Within r2SCAN, Ge on Si's site near the interface of pseudomorphic Si0.5Ge0.5 on Si(001) (2.0 Å into the Si from interface 1, at a site bonded to 4 Si, Fermi level at the VBM of Si0.5Ge0.5, against Ge and Si) (remark: one site in one model; not checked against measurements) is found to have a formation energy (charge 0) of 0.03 eV.

an O vacancy near the interface of orthorhombic HfO$_2$(100) on amorphous SiO$_2$ (5.9 Å into the amorphous SiO2 from interface 2, at a site bonded to 2 Si, Fermi level at the VBM of orthorhombic HfO2, against O2 molecules) was studied in HISS (remark: one site in one model; not checked against measurements), where its formation energy (charge +2) equals 1.16 eV, its formation energy (charge +1) equals 4.13 eV and its formation energy (charge 0) equals 5.45 eV.